When TiPtAg in P2/m is calculated with LDA (remark: doubtful: it includes the strain energy of another functional's geometry), the formation energy referenced to the Cmmm phases of Pt₂Ag and Ti₂Ag is -383.6 meV/atom.

We ran MACE-MPA-0 (machine-learned potential) on a neutral Oᵢ center in perovskite potassium tantalum oxide (relative to the pure elements, supercell of 40 atoms) and found that its formation enthalpy is 1.90 eV.

When HfZnGa2 in P4/mmm is calculated with PBEsol, the a-axis lattice constant is 4.030 Å, the ρ is 9.912 g/cm^3, the average distance from each atom to its closest neighbor is 2.823 Å and the average distance d_avg from Hf to the 12 nearest atoms is 2.832 Å.

When a sheet of ZrPtSe2Te2 in Cm (1 layer) is calculated with HSE06+D3(BJ), the theoretical energy band gap is 0.79 eV.